Relaxed structures from a DFT study of these cases, among others:
- the reaction HF(g) → HF(surface, split or whole) on initially bare Si(111), with adatoms and rest atoms (2×2), after adsorbing 0.7 HF per nm²
- the removal of one surface atom as SiF(g) on initially bare Si(111), with adatoms and rest atoms (2×2), after adsorbing 0.7 HF per nm²
- the removal of one surface atom as Si(g) on bare Si(111), with adatoms and rest atoms (2×2)
- the reaction HF(g) → HF(surface, split or whole) on initially bare Si(111), with adatoms and rest atoms (2×2), after adsorbing 2.0 HF per nm²
- the removal of one surface atom as SiF(g) on initially bare Si(111), with adatoms and rest atoms (2×2), after adsorbing 2.0 HF per nm²
- the reaction HF(g) → HF(surface, split or whole) on initially bare Si(111), with adatoms and rest atoms (2×2), after adsorbing 3.9 HF per nm²
- the removal of one surface atom as SiF2(g) on initially bare Si(111), with adatoms and rest atoms (2×2), after adsorbing 3.9 HF per nm²
- the removal of one surface atom as SiF4(g) on initially bare Si(111), with adatoms and rest atoms (2×2), after adsorbing 3.9 HF per nm²

They can include metastable forms and reference structures, such as a clean host or a free molecule. Learned potentials proposed many of the starting structures, and made any amorphous part.

The surface at one coverage (FH13Si75), relaxed in r2SCAN+rVV10 with the first 36 atoms held:
89
Lattice="13.3149 0 0 -6.6574 11.531 0 0 0 29" pbc="T T F"
H 2.221 0.004 2
H 8.894 0.004 2.002
H 5.542 1.939 2.002
H 12.199 1.91 2.002
H 2.236 3.848 2.002
H 8.879 3.847 2
H -1.115 5.782 2.002
H 5.541 5.754 2.002
H -4.421 7.691 2.002
H 2.221 7.691 2
H -1.116 9.598 2.002
H 5.543 9.626 2.002
Si 2.219 0 3.497
Si 8.877 0 3.497
Si -1.11 1.922 3.497
Si 5.548 1.922 3.497
Si 2.219 3.844 3.497
Si 8.877 3.844 3.497
Si -1.11 5.766 3.497
Si 5.548 5.766 3.497
Si -4.438 7.687 3.497
Si 2.219 7.687 3.497
Si -1.11 9.609 3.497
Si 5.548 9.609 3.497
Si 0 0 4.282
Si 6.657 0 4.282
Si 3.329 1.922 4.282
Si 9.986 1.922 4.282
Si 0 3.844 4.282
Si 6.657 3.844 4.282
Si -3.329 5.766 4.282
Si 3.329 5.766 4.282
Si 0 7.687 4.282
Si 6.657 7.687 4.282
Si -3.329 9.609 4.282
Si 3.329 9.609 4.282
Si 3.298 1.854 6.63
Si 9.955 1.991 6.63
Si 6.733 3.852 6.631
Si 9.956 5.713 6.616
Si 3.291 5.817 6.627
Si 0.047 7.688 6.613
Si 3.291 9.559 6.627
Si -3.359 9.664 6.616
Si -6.582 11.524 6.631
Si 6.649 0.01 6.667
Si -0.009 3.836 6.668
Si 6.677 7.688 6.667
Si 11.1 0.007 7.071
Si 4.442 3.838 7.071
Si -2.228 7.688 7.086
Si 1.105 1.933 7.52
Si 7.762 1.912 7.52
Si -2.208 3.854 7.532
Si 1.09 5.753 7.494
Si 7.77 5.78 7.534
Si 4.463 7.688 7.478
Si 1.09 9.623 7.494
Si 7.77 9.596 7.534
Si -2.208 11.522 7.532
Si 11.109 0.014 9.341
Si 4.451 3.834 9.341
Si -2.223 7.689 9.313
Si 1.183 1.785 9.928
Si 7.84 2.061 9.928
Si 10.96 3.871 9.941
Si 7.88 5.67 9.943
Si 1.081 5.781 9.894
Si 4.431 7.689 9.873
Si 1.081 9.596 9.893
Si -5.435 9.707 9.943
Si -2.355 11.506 9.941
Si 8.998 0.025 10.463
Si 12.153 1.849 10.453
Si 5.496 1.997 10.452
Si 2.341 3.821 10.463
Si 5.534 5.643 10.465
Si -1.236 5.924 10.539
Si -4.249 7.689 10.537
Si -1.236 9.453 10.54
Si 5.533 9.735 10.464
Si 2.219 7.688 10.625
Si 8.882 3.848 11.042
Si -4.433 11.529 11.042
Si 11.107 0.016 11.744
Si 4.449 3.829 11.744
Si -2.228 7.688 11.928
H 2.234 7.688 12.119
F -2.21 7.689 13.528

The surface at one coverage (FH13Si75), relaxed in r2SCAN+rVV10 with the first 36 atoms held:
89
Lattice="13.3149 0 0 -6.6574 11.531 0 0 0 29" pbc="T T F"
H 2.221 0.004 2
H 8.894 0.004 2.002
H 5.542 1.939 2.002
H 12.199 1.91 2.002
H 2.236 3.848 2.002
H 8.879 3.847 2
H -1.115 5.782 2.002
H 5.541 5.754 2.002
H -4.421 7.691 2.002
H 2.221 7.691 2
H -1.116 9.598 2.002
H 5.543 9.626 2.002
Si 2.219 0 3.497
Si 8.877 0 3.497
Si -1.11 1.922 3.497
Si 5.548 1.922 3.497
Si 2.219 3.844 3.497
Si 8.877 3.844 3.497
Si -1.11 5.766 3.497
Si 5.548 5.766 3.497
Si -4.438 7.687 3.497
Si 2.219 7.687 3.497
Si -1.11 9.609 3.497
Si 5.548 9.609 3.497
Si 0 0 4.282
Si 6.657 0 4.282
Si 3.329 1.922 4.282
Si 9.986 1.922 4.282
Si 0 3.844 4.282
Si 6.657 3.844 4.282
Si -3.329 5.766 4.282
Si 3.329 5.766 4.282
Si 0 7.687 4.282
Si 6.657 7.687 4.282
Si -3.329 9.609 4.282
Si 3.329 9.609 4.282
Si 3.413 1.923 6.631
Si -0.028 3.906 6.625
Si 3.307 5.71 6.621
Si 9.952 5.717 6.622
Si 0.059 7.691 6.621
Si 6.716 7.685 6.621
Si -3.351 9.666 6.622
Si 3.296 9.658 6.621
Si 6.63 11.471 6.625
Si 6.652 0.002 6.669
Si 9.983 1.924 6.665
Si 6.653 3.844 6.67
Si 1.121 1.923 7.062
Si -2.22 7.687 7.1
Si 4.438 7.688 7.1
Si 11.097 0.006 7.489
Si 7.765 1.921 7.474
Si -2.216 3.84 7.495
Si 4.443 3.852 7.531
Si 1.118 5.774 7.515
Si 7.759 5.764 7.51
Si -5.54 9.602 7.515
Si 1.102 9.614 7.505
Si -2.215 11.524 7.532
Si 1.095 1.923 9.336
Si -2.2 7.723 9.363
Si 4.46 7.651 9.363
Si 7.657 1.928 9.836
Si 4.469 0.089 9.941
Si 4.47 3.758 9.941
Si -2.195 3.912 9.893
Si 1.11 5.783 9.937
Si 7.787 5.819 9.912
Si 1.126 9.552 9.909
Si 7.767 9.592 9.937
Si 4.47 11.466 9.887
Si 2.145 0.132 10.461
Si -0.967 1.925 10.48
Si 2.147 3.712 10.461
Si 5.459 5.887 10.526
Si -1.183 5.971 10.538
Si -4.222 7.712 10.536
Si 2.437 7.662 10.537
Si 5.475 9.404 10.54
Si -1.202 9.489 10.525
Si 8.854 0.033 10.586
Si 8.855 3.816 10.605
Si 5.575 1.924 10.989
Si 1.115 1.922 11.766
Si -2.198 7.726 11.968
Si 4.459 7.65 11.97
H 8.866 3.807 12.099
F 8.881 0.053 12.202

The surface at one coverage (F3H15Si75), relaxed in r2SCAN+rVV10 with the first 36 atoms held:
93
Lattice="13.3149 0 0 -6.6574 11.531 0 0 0 29" pbc="T T F"
H 2.221 0.004 2
H 8.894 0.004 2.002
H 5.542 1.939 2.002
H 12.199 1.91 2.002
H 2.236 3.848 2.002
H 8.879 3.847 2
H -1.115 5.782 2.002
H 5.541 5.754 2.002
H -4.421 7.691 2.002
H 2.221 7.691 2
H -1.116 9.598 2.002
H 5.543 9.626 2.002
Si 2.219 0 3.497
Si 8.877 0 3.497
Si -1.11 1.922 3.497
Si 5.548 1.922 3.497
Si 2.219 3.844 3.497
Si 8.877 3.844 3.497
Si -1.11 5.766 3.497
Si 5.548 5.766 3.497
Si -4.438 7.687 3.497
Si 2.219 7.687 3.497
Si -1.11 9.609 3.497
Si 5.548 9.609 3.497
Si 0 0 4.282
Si 6.657 0 4.282
Si 3.329 1.922 4.282
Si 9.986 1.922 4.282
Si 0 3.844 4.282
Si 6.657 3.844 4.282
Si -3.329 5.766 4.282
Si 3.329 5.766 4.282
Si 0 7.687 4.282
Si 6.657 7.687 4.282
Si -3.329 9.609 4.282
Si 3.329 9.609 4.282
Si 0.059 0.002 6.622
Si 3.301 1.873 6.622
Si 9.959 1.973 6.622
Si 6.716 3.845 6.622
Si 9.958 5.717 6.622
Si 3.301 5.817 6.622
Si 0.059 7.689 6.622
Si 3.301 9.561 6.622
Si -3.356 9.661 6.622
Si 6.659 0.001 6.668
Si 0.001 3.845 6.668
Si 6.659 7.689 6.668
Si 11.097 0.001 7.094
Si 4.44 3.845 7.094
Si -2.218 7.689 7.094
Si 4.454 0.002 7.512
Si 1.104 1.936 7.513
Si 7.761 1.911 7.513
Si -2.204 3.845 7.512
Si 1.104 5.755 7.513
Si 7.761 5.779 7.513
Si 4.454 7.689 7.512
Si 1.104 9.623 7.513
Si 7.761 9.598 7.513
Si 11.098 0.004 9.322
Si 4.44 3.848 9.322
Si -2.217 7.691 9.322
Si 4.438 0.003 9.918
Si 1.113 1.921 9.918
Si 7.77 1.927 9.919
Si -2.22 3.846 9.918
Si 1.113 5.771 9.919
Si 7.771 5.765 9.919
Si 4.438 7.69 9.918
Si -5.544 9.614 9.919
Si 1.113 9.609 9.919
Si 2.222 0.002 10.645
Si 9.075 0.002 10.554
Si 12.109 1.754 10.555
Si 5.451 2.095 10.553
Si 2.418 3.846 10.554
Si 8.879 3.846 10.645
Si 5.452 5.598 10.555
Si -1.206 5.938 10.553
Si -4.239 7.69 10.554
Si 2.222 7.69 10.645
Si -1.206 9.442 10.555
Si 5.451 9.782 10.553
Si 11.097 0.002 11.952
Si 4.439 3.845 11.952
Si -2.218 7.689 11.952
H 2.224 0.003 12.139
H 8.881 3.847 12.139
H 2.224 7.691 12.14
F 11.095 0.004 13.551
F 4.437 3.848 13.551
F -2.22 7.692 13.551

The surface at one coverage (F3H15Si75), relaxed in r2SCAN+rVV10 with the first 36 atoms held:
93
Lattice="13.3149 0 0 -6.6574 11.531 0 0 0 29" pbc="T T F"
H 2.221 0.004 2
H 8.894 0.004 2.002
H 5.542 1.939 2.002
H 12.199 1.91 2.002
H 2.236 3.848 2.002
H 8.879 3.847 2
H -1.115 5.782 2.002
H 5.541 5.754 2.002
H -4.421 7.691 2.002
H 2.221 7.691 2
H -1.116 9.598 2.002
H 5.543 9.626 2.002
Si 2.219 0 3.497
Si 8.877 0 3.497
Si -1.11 1.922 3.497
Si 5.548 1.922 3.497
Si 2.219 3.844 3.497
Si 8.877 3.844 3.497
Si -1.11 5.766 3.497
Si 5.548 5.766 3.497
Si -4.438 7.687 3.497
Si 2.219 7.687 3.497
Si -1.11 9.609 3.497
Si 5.548 9.609 3.497
Si 0 0 4.282
Si 6.657 0 4.282
Si 3.329 1.922 4.282
Si 9.986 1.922 4.282
Si 0 3.844 4.282
Si 6.657 3.844 4.282
Si -3.329 5.766 4.282
Si 3.329 5.766 4.282
Si 0 7.687 4.282
Si 6.657 7.687 4.282
Si -3.329 9.609 4.282
Si 3.329 9.609 4.282
Si 3.392 1.923 6.624
Si -0.025 3.9 6.62
Si 3.294 5.717 6.62
Si 9.956 5.712 6.624
Si 0.061 7.682 6.62
Si 6.718 7.694 6.62
Si -3.363 9.66 6.62
Si 3.298 9.664 6.624
Si 6.633 11.477 6.62
Si 10.001 1.923 6.677
Si 6.651 3.857 6.677
Si -0.007 11.519 6.677
Si 1.111 1.923 7.089
Si -2.219 7.688 7.088
Si 4.438 7.689 7.089
Si 11.108 0.001 7.52
Si 7.768 1.923 7.45
Si -2.207 3.845 7.52
Si 4.432 3.855 7.52
Si 1.11 5.767 7.541
Si 7.762 5.777 7.52
Si -5.547 9.61 7.541
Si 1.105 9.599 7.52
Si -2.225 11.522 7.52
Si 1.085 1.923 9.318
Si -2.206 7.71 9.318
Si 4.451 7.667 9.318
Si 7.767 1.922 9.808
Si -2.166 3.896 9.931
Si 4.368 3.865 9.931
Si 7.785 5.838 9.931
Si 1.128 9.539 9.931
Si -2.289 11.512 9.931
Si 4.492 11.481 9.93
Si 1.11 5.766 9.978
Si -5.548 9.61 9.978
Si 8.876 0.002 10.621
Si 2.065 0.193 10.563
Si -0.904 1.923 10.563
Si 5.55 1.923 10.622
Si 2.065 3.652 10.564
Si 8.876 3.843 10.621
Si 5.446 5.944 10.563
Si -1.198 5.997 10.564
Si 2.464 7.65 10.564
Si -4.194 7.726 10.564
Si -1.212 9.432 10.563
Si 5.459 9.38 10.564
Si 1.087 1.922 11.956
Si -2.207 7.708 11.956
Si 4.45 7.668 11.956
H 8.846 0.055 12.116
H 5.611 1.923 12.116
H 8.846 3.79 12.115
F 1.087 1.922 13.555
F -2.206 7.708 13.555
F 4.45 7.668 13.555

The surface at one coverage (F6H18Si75), relaxed in r2SCAN+rVV10 with the first 36 atoms held:
99
Lattice="13.3149 0 0 -6.6574 11.531 0 0 0 29" pbc="T T F"
H 2.221 0.004 2
H 8.894 0.004 2.002
H 5.542 1.939 2.002
H 12.199 1.91 2.002
H 2.236 3.848 2.002
H 8.879 3.847 2
H -1.115 5.782 2.002
H 5.541 5.754 2.002
H -4.421 7.691 2.002
H 2.221 7.691 2
H -1.116 9.598 2.002
H 5.543 9.626 2.002
Si 2.219 0 3.497
Si 8.877 0 3.497
Si -1.11 1.922 3.497
Si 5.548 1.922 3.497
Si 2.219 3.844 3.497
Si 8.877 3.844 3.497
Si -1.11 5.766 3.497
Si 5.548 5.766 3.497
Si -4.438 7.687 3.497
Si 2.219 7.687 3.497
Si -1.11 9.609 3.497
Si 5.548 9.609 3.497
Si 0 0 4.282
Si 6.657 0 4.282
Si 3.329 1.922 4.282
Si 9.986 1.922 4.282
Si 0 3.844 4.282
Si 6.657 3.844 4.282
Si -3.329 5.766 4.282
Si 3.329 5.766 4.282
Si 0 7.687 4.282
Si 6.657 7.687 4.282
Si -3.329 9.609 4.282
Si 3.329 9.609 4.282
Si -0.003 0.021 6.641
Si 6.657 0.006 6.646
Si 3.301 1.874 6.596
Si 0.005 3.847 6.646
Si 6.713 3.841 6.594
Si 3.299 5.812 6.594
Si 6.654 7.681 6.637
Si -3.309 9.616 6.641
Si 9.982 1.92 6.652
Si 9.979 5.768 6.651
Si -0.002 7.679 6.653
Si 3.335 9.603 6.65
Si 4.439 3.844 7.055
Si -2.217 3.845 7.434
Si -5.542 9.619 7.369
Si 1.109 9.611 7.427
Si 4.448 0.011 7.469
Si 1.114 1.937 7.469
Si 7.761 1.92 7.468
Si 1.114 5.758 7.471
Si 7.755 5.765 7.46
Si -2.223 7.687 7.458
Si 4.444 7.675 7.46
Si 4.438 11.528 7.451
Si 4.436 3.843 9.277
Si 7.759 9.597 9.695
Si 11.105 0.007 9.822
Si 4.427 0.068 9.848
Si 1.174 1.947 9.849
Si -2.2 3.846 9.788
Si 7.705 5.72 9.836
Si 4.429 7.61 9.835
Si -2.217 7.692 9.827
Si 1.096 9.619 9.782
Si 7.711 1.977 9.851
Si 1.177 5.745 9.851
Si 5.427 2.126 10.515
Si 2.453 3.844 10.514
Si 5.429 5.559 10.516
Si 8.832 7.674 10.539
Si 5.556 9.563 10.54
Si 8.849 0.025 10.553
Si -1.071 1.939 10.582
Si 8.906 3.855 10.586
Si -1.074 5.757 10.576
Si 2.213 7.714 10.584
Si -1.119 9.649 10.581
Si -4.46 11.494 10.553
Si 4.436 3.842 11.913
H -4.491 11.437 12.047
H -1.104 1.953 12.075
H 8.92 3.865 12.079
H -1.111 5.74 12.07
H 2.21 7.733 12.077
H -1.085 9.627 12.073
F 2.201 11.513 12.168
Si 8.234 8.02 12.782
Si 6.155 9.227 12.783
F 4.432 3.838 13.507
F 8.056 6.642 13.563
F 5.052 8.391 13.573
F -3.977 8.856 13.57
F 6.343 10.605 13.562

The surface at one coverage (F9H21Si75), relaxed in r2SCAN+rVV10 with the first 36 atoms held:
105
Lattice="13.3149 0 0 -6.6574 11.531 0 0 0 29" pbc="T T F"
H 2.221 0.004 2
H 8.894 0.004 2.002
H 5.542 1.939 2.002
H 12.199 1.91 2.002
H 2.236 3.848 2.002
H 8.879 3.847 2
H -1.115 5.782 2.002
H 5.541 5.754 2.002
H -4.421 7.691 2.002
H 2.221 7.691 2
H -1.116 9.598 2.002
H 5.543 9.626 2.002
Si 2.219 0 3.497
Si 8.877 0 3.497
Si -1.11 1.922 3.497
Si 5.548 1.922 3.497
Si 2.219 3.844 3.497
Si 8.877 3.844 3.497
Si -1.11 5.766 3.497
Si 5.548 5.766 3.497
Si -4.438 7.687 3.497
Si 2.219 7.687 3.497
Si -1.11 9.609 3.497
Si 5.548 9.609 3.497
Si 0 0 4.282
Si 6.657 0 4.282
Si 3.329 1.922 4.282
Si 9.986 1.922 4.282
Si 0 3.844 4.282
Si 6.657 3.844 4.282
Si -3.329 5.766 4.282
Si 3.329 5.766 4.282
Si 0 7.687 4.282
Si 6.657 7.687 4.282
Si -3.329 9.609 4.282
Si 3.329 9.609 4.282
Si 0.002 0.003 6.632
Si 3.327 1.923 6.632
Si 9.987 1.923 6.627
Si 0.002 3.842 6.633
Si 6.659 3.847 6.632
Si -3.331 5.766 6.632
Si 3.329 5.767 6.627
Si 0.002 7.69 6.632
Si 6.659 7.686 6.633
Si -3.328 9.61 6.627
Si 3.327 9.61 6.632
Si 0.002 11.53 6.633
Si 4.438 -0.001 7.414
Si 11.095 0.003 7.413
Si 1.11 1.923 7.429
Si 7.77 1.923 7.414
Si -2.22 3.843 7.414
Si 4.438 3.846 7.413
Si 1.112 5.767 7.414
Si 7.768 5.766 7.429
Si -2.22 7.69 7.413
Si 4.438 7.687 7.414
Si -5.545 9.61 7.414
Si 1.11 9.61 7.429
Si 11.088 0.014 9.764
Si 1.11 1.923 9.786
Si 7.783 1.922 9.764
Si 11.089 3.831 9.764
Si 4.431 3.858 9.764
Si 1.126 5.766 9.764
Si 7.768 5.767 9.785
Si -2.226 7.702 9.763
Si 4.431 7.675 9.764
Si -5.532 9.61 9.764
Si 1.11 9.61 9.786
Si -2.226 11.519 9.764
Si 2.219 0.002 10.549
Si 8.877 0 10.55
Si -1.108 1.923 10.55
Si 5.548 1.923 10.486
Si 2.219 3.844 10.55
Si 8.877 3.845 10.549
Si -1.109 5.766 10.486
Si 5.55 5.766 10.55
Si -4.438 7.687 10.55
Si 2.219 7.689 10.549
Si -1.108 9.61 10.55
Si 5.548 9.61 10.486
H 8.887 0.017 12.042
H 12.186 1.923 12.042
H 8.887 3.828 12.041
H 2.229 3.861 12.042
H 5.529 5.766 12.042
H -4.427 7.705 12.042
H 2.229 7.671 12.041
H -1.129 9.61 12.042
H -4.428 11.515 12.041
Si 5.548 1.924 12.804
Si -1.11 5.768 12.803
Si 5.548 9.611 12.804
F 6.279 0.65 13.39
F 4.08 1.927 13.389
F 6.285 3.193 13.389
F -0.373 4.499 13.391
F -2.578 5.766 13.389
F -0.379 7.042 13.389
F 6.289 8.343 13.39
F 4.08 9.603 13.389
F 6.276 10.886 13.389

The surface at one coverage (F12H24Si75), relaxed in r2SCAN+rVV10 with the first 36 atoms held:
111
Lattice="13.3149 0 0 -6.6574 11.531 0 0 0 29" pbc="T T F"
H 2.221 0.004 2
H 8.894 0.004 2.002
H 5.542 1.939 2.002
H 12.199 1.91 2.002
H 2.236 3.848 2.002
H 8.879 3.847 2
H -1.115 5.782 2.002
H 5.541 5.754 2.002
H -4.421 7.691 2.002
H 2.221 7.691 2
H -1.116 9.598 2.002
H 5.543 9.626 2.002
Si 2.219 0 3.497
Si 8.877 0 3.497
Si -1.11 1.922 3.497
Si 5.548 1.922 3.497
Si 2.219 3.844 3.497
Si 8.877 3.844 3.497
Si -1.11 5.766 3.497
Si 5.548 5.766 3.497
Si -4.438 7.687 3.497
Si 2.219 7.687 3.497
Si -1.11 9.609 3.497
Si 5.548 9.609 3.497
Si 0 0 4.282
Si 6.657 0 4.282
Si 3.329 1.922 4.282
Si 9.986 1.922 4.282
Si 0 3.844 4.282
Si 6.657 3.844 4.282
Si -3.329 5.766 4.282
Si 3.329 5.766 4.282
Si 0 7.687 4.282
Si 6.657 7.687 4.282
Si -3.329 9.609 4.282
Si 3.329 9.609 4.282
Si 6.651 0.018 6.639
Si 10.011 1.92 6.612
Si 6.646 3.812 6.614
Si -0.022 3.859 6.623
Si -3.35 5.803 6.604
Si 3.361 5.754 6.634
Si 0.014 7.677 6.637
Si 6.664 7.72 6.618
Si -3.298 9.617 6.63
Si 3.302 9.572 6.61
Si 6.65 11.507 6.619
Si 3.199 1.926 6.76
Si -2.25 3.899 7.344
Si 7.74 5.767 7.319
Si 4.427 11.475 7.328
Si 4.425 0.021 7.445
Si 7.804 1.928 7.406
Si 1.146 5.757 7.42
Si -2.204 7.689 7.417
Si 4.463 7.683 7.415
Si -5.5 9.611 7.435
Si 1.106 9.613 7.421
Si 4.445 3.825 7.453
Si 0.849 1.916 7.627
H 7.767 5.761 8.815
Si 11.277 0.045 9.641
Si -0.611 1.934 9.74
Si -2.058 3.822 9.659
Si 7.896 1.944 9.75
Si 4.664 3.907 9.801
Si 1.256 5.814 9.772
Si -2.111 7.678 9.762
Si 4.601 7.673 9.759
Si -5.406 9.527 9.791
Si 1.283 9.64 9.766
Si -2.087 11.491 9.788
H 1.863 2.749 10.183
Si 9.073 0.055 10.491
Si 5.677 1.906 10.529
Si -0.976 5.746 10.471
Si 2.383 7.723 10.534
Si -0.934 9.583 10.531
Si 5.67 9.641 10.458
Si 2.489 4.013 10.62
Si 9.143 3.671 10.749
Si 5.666 5.803 10.752
Si -4.236 7.728 10.782
Si -4.151 11.212 10.854
H 1.776 0.956 10.979
H 0.064 1.952 11.061
Si 7.98 5.697 11.253
H 9.123 0.056 11.979
H 2.355 7.715 12.026
H -0.992 9.558 12.021
H 9.437 3.118 12.107
H 5.046 5.843 12.113
H -3.946 8.26 12.145
H -3.876 10.722 12.231
H 7.936 5.671 12.741
Si 5.861 1.638 12.829
Si -1.22 5.689 12.777
Si 5.679 9.658 12.773
Si 2.509 4.032 12.954
F 6.771 0.372 13.104
F -2.758 5.77 13.15
F 6.53 8.441 13.318
F 6.332 10.98 13.337
F -0.7 4.33 13.391
F 4.237 9.537 13.405
F 4.478 1.328 13.524
F 6.559 2.853 13.55
F 3.984 4.005 13.52
F 1.867 5.362 13.513
F -0.523 6.894 13.513
F 1.749 2.8 13.569

The surface at one coverage (F12H24Si75), relaxed in r2SCAN+rVV10 with the first 36 atoms held:
111
Lattice="13.3149 0 0 -6.6574 11.531 0 0 0 29" pbc="T T F"
H 2.221 0.004 2
H 8.894 0.004 2.002
H 5.542 1.939 2.002
H 12.199 1.91 2.002
H 2.236 3.848 2.002
H 8.879 3.847 2
H -1.115 5.782 2.002
H 5.541 5.754 2.002
H -4.421 7.691 2.002
H 2.221 7.691 2
H -1.116 9.598 2.002
H 5.543 9.626 2.002
Si 2.219 0 3.497
Si 8.877 0 3.497
Si -1.11 1.922 3.497
Si 5.548 1.922 3.497
Si 2.219 3.844 3.497
Si 8.877 3.844 3.497
Si -1.11 5.766 3.497
Si 5.548 5.766 3.497
Si -4.438 7.687 3.497
Si 2.219 7.687 3.497
Si -1.11 9.609 3.497
Si 5.548 9.609 3.497
Si 0 0 4.282
Si 6.657 0 4.282
Si 3.329 1.922 4.282
Si 9.986 1.922 4.282
Si 0 3.844 4.282
Si 6.657 3.844 4.282
Si -3.329 5.766 4.282
Si 3.329 5.766 4.282
Si 0 7.687 4.282
Si 6.657 7.687 4.282
Si -3.329 9.609 4.282
Si 3.329 9.609 4.282
Si 0.005 0.002 6.633
Si 3.333 1.923 6.628
Si 9.97 1.921 6.639
Si 0.004 3.846 6.629
Si 6.655 3.843 6.637
Si 3.334 5.758 6.637
Si 9.975 5.761 6.625
Si 0.004 7.692 6.637
Si 6.663 7.693 6.639
Si -3.335 9.6 6.622
Si 3.335 9.615 6.624
Si 0.013 11.528 6.627
Si 11.101 0.01 7.415
Si 1.117 1.924 7.409
Si 7.746 1.919 7.448
Si 4.442 3.831 7.44
Si 11.095 3.842 7.398
Si 1.113 5.768 7.415
Si 7.759 5.764 7.434
Si -2.228 7.68 7.398
Si 4.437 7.693 7.405
Si -5.539 9.618 7.436
Si 1.125 9.614 7.421
Si -2.213 11.519 7.365
H -2.204 11.505 8.862
Si 11.075 3.849 9.743
Si -2.317 7.621 9.734
Si 4.432 7.72 9.749
Si 11.124 0.037 9.768
Si 7.724 1.897 9.812
Si 1.127 1.959 9.754
Si 4.417 3.861 9.799
Si 1.114 5.788 9.764
Si 7.724 5.752 9.791
Si -5.494 9.629 9.793
Si 1.221 9.657 9.767
H -1.689 8.85 10.266
H -0.165 9.757 10.274
Si -1.088 1.963 10.502
Si 8.862 3.833 10.524
Si -1.119 5.766 10.496
Si 5.503 5.799 10.523
Si 5.575 9.635 10.507
Si 8.933 0.036 10.576
Si 2.205 3.872 10.56
Si 2.225 7.701 10.55
Si 8.826 7.655 10.569
Si 2.028 0.063 10.794
Si 5.611 2.142 10.882
H -1.635 10.559 11.194
Si 4.278 0.271 11.508
H 8.928 3.822 12.014
H 5.458 5.831 12.013
H 2.23 7.668 12.041
H 8.94 0.013 12.066
H 1.295 0.074 12.097
F -1.097 1.997 12.114
H 2.205 3.849 12.053
H 8.875 7.659 12.06
Si -1.151 5.92 12.812
Si 5.473 9.504 12.828
Si 6.214 2.898 13.03
H 6.799 4.237 13.221
F -0.885 7.418 13.244
F 6.225 8.208 13.333
F 3.968 9.38 13.296
F -2.549 5.499 13.411
F -0.043 5.032 13.497
F 7.243 1.833 13.606
F 6.093 10.734 13.588
Si -2.82 11.53 13.785
F 4.897 2.835 13.924
F -3.447 10.077 13.891
F 2.76 0.998 14.35
F 5.092 0.026 14.736
